First-principles data

Formula & Symmetry & Theory & Result \\
\hline
Ti$_2$VSnSe$_8$ & P3m1 & PBEsol+DMFT & theoretical VBM–CBM gap 0.00 eV \\
V$_5$Ru$_4$Co & P4/mmm & r2SCAN meta-GGA & lattice parameter a 2.994 Å; cell parameter along the c axis 14.77 Å; ρ 9.008 g/cm^3; avg. NN distance r$_{NN}$ 2.564 Å \\